1. Pb₂CdSnSe₄ (space group R3m), uniaxial strain ε = -1.6% along [0001]: HSE06 cell length a 4.281 Å, cell parameter along the c axis 40.88 Å, theoretical density 7.381 g/cm3, mean NN distance 2.975 Å, minimum first-shell distance around Sn 3.001 Å, longest Sn bond length in the first coordination shell 3.002 Å
2. NaBiSe₂ (space group R3m): r²SCAN cell length a 4.159 Å, cell parameter along the c axis 21.99 Å, theoretical density 5.895 g/cm3, mean NN distance 2.979 Å; vs measured: NaBiSe2 (NaCl type, disordered cations, Fm-3m): density = 6.4 g/cm³ (powder, pycnometer)
3. AlB2N3 (space group Cm), at 5 GPa: r²SCAN+rVV10 cell length a 5.637 Å, unit-cell parameter b 2.618 Å, cell parameter along the c axis 6.934 Å, theoretical density 2.999 g/cm3, mean NN distance 1.528 Å, minimum first-shell distance around B 1.467 Å
4. Sn3S5Se (space group Cm): r²SCAN+D3(BJ) cell length a 13.62 Å, unit-cell parameter b 3.688 Å, cell parameter along the c axis 8.772 Å, theoretical density 4.653 g/cm3, mean NN distance 2.579 Å, lattice parameter β (conventional cell) 105.4 °